First-principles data

Within OFR2, a neutral Zr-on-Hf antisite in Hf2ZrS4Se2 [P-3m1] (36-atom cell, from the pure elements) (remark: doubtful: it includes the strain energy of another functional's geometry) is found to have a ΔE_f of 0.04 eV.
Within PBEsol, a Se-on-N substitution in cubic silver tetracyanoborate [P-43m, no. 215] (1/16 substitution) is found to have a net μ_spin per cell of 1 μ_B and a highest spin moment of any atom of 0.328 μ_B.
Within r2SCAN, monoclinic AcCN2F [P2_1/m, no. 11] is found to have a closest atom–atom distance of 1.227 Å.
A (10-10)-oriented surface of hexagonal Sc3Ru2IrAl3 [P-62m, no. 189] (film 17.6 angstroms in thickness) was studied in LDA, where its WF equals 3.64 eV.